Computed values

| Compound | Theory | Remark | log10 k$_{fwd}$ (s⁻¹) at 200 °C | log10 k$_{fwd}$ (s⁻¹) at 300 °C | log10 k$_{fwd}$ (s⁻¹) at 400 °C | log10 of the reverse rate constant in s⁻¹ at 300 °C, per site at unit coverages |
|---|---|---|---|---|---|---|
| SiH$_3$SiH$_2$SiH$_2$* → SiH$_3$SiH$_2$* + SiH$_2$* on Si-terminated Mo$_3$Si(110) | harmonic transition-state theory on optB88-vdW//rev-vdW-DF2 | the same calculation in rev-vdW-DF2 missed its lab check on barriers; an adsorbate has partly split; further bonds break past the saddle | 7.6 | 8.3 | 8.9 | 2.1 |
| the reaction Mo(CH2CHCH2)(CO)* → Mo(CH2CHCH2)* + CO* on Mo(110) | harmonic transition-state theory on rev-vdW-DF2 | this method missed its lab check on barriers | 2.9 | 4.8 | 6.1 | 8.9 |
| SiI* → I* + Si* step on silicon-terminated CoSi$_2$(111) | harmonic transition-state theory on optB88-vdW//rev-vdW-DF2 | the same calculation in rev-vdW-DF2 missed its lab check on barriers | 9.5 | 10.1 | 10.5 | 8.5 |
| the reaction CHNH* → CNH* + H* on Ru/Si-terminated CsCl-type RuSi(110) | harmonic transition-state theory on optB88-vdW//rev-vdW-DF2 | the same calculation in rev-vdW-DF2 missed its lab check on barriers | 4.4 | 5.9 | 6.9 | 4.1 |